Simulation summary

According to PBEsol, Pb2PTaO6 (Amm2, orthorhombic) (remark: doubtful) has a volumetric mass density of 8.712 g/cm³ and a cell parameter along the c axis of 5.854 Å.

According to WC, tetragonal TiH2 has a density of states within about 0.2 eV of the Fermi energy of 0.379 states/eV per atom.